bixbyite yttrium oxide, Al_Y, charge +2, spin 1, on the Y site with 6 O at a mean 2.28 Å, about C2 symmetry, nucleus: Y with 6 O at 2.22 to 2.43 Å, 2.24 Å from the atom with the most spin, mean of 2 alike by hybrid DFT (HSE06) (remark: the isotropic part lacks core polarization) → ⁸⁹Y principal hyperfine coupling constant (smallest in magnitude) 4.32 MHz, yttrium-89 principal hyperfine coupling of intermediate magnitude 4.44 MHz, largest-magnitude principal value of the ⁸⁹Y hyperfine tensor 4.61 MHz
HfZrO4 [Pc], Y on Hf's site, polar orthorhombic phase, Hf and Zr in alternate (001) planes, charge +1, spin 1, about C1 symmetry, nucleus: Y with 7 O at 2.15 to 2.40 Å, part of the defect, 4.63 Å from the atom with the most spin by hybrid DFT (HSE06) (remark: a lower, rearranged state exists; the defect's images may have set the spin's place; the isotropic part lacks core polarization) → ⁸⁹Y principal hyperfine coupling constant (smallest in magnitude) -0.24 MHz, yttrium-89 principal hyperfine coupling of intermediate magnitude -1.23 MHz, largest-magnitude principal value of the ⁸⁹Y hyperfine tensor -2.27 MHz